Computed values

crystal	space group	case	functional	remark	surface energy per unit area [J/m2]
Pb<sub>3</sub>CaSe<sub>4</sub> (310) surface	Pm-3m	-	r²SCAN+rVV10	-	0.5
RuNiLaSrO<sub>6</sub> (10-2) surface	Pc	-	r²SCAN	may be polar	1.4
Sr2Zn3(PO4)2(TeO3)2	P21/c	(013) surface	r²SCAN	-	0.8
SnBeAsP (100) surface	Cc	-	r²SCAN+rVV10	may be polar	1.1
Ir<sub>5</sub>Mn (001) surface	P2/m	-	r²SCAN+rVV10	-	2.6
CoFe<sub>2</sub>B<sub>2</sub> (111) surface	Cmmm	-	r²SCAN	-	2.2
TiSn4O10	P-1	(100) surface	r²SCAN+rVV10	-	1.6
MnCoGa	I4mm	(110) surface	r²SCAN	-	1.6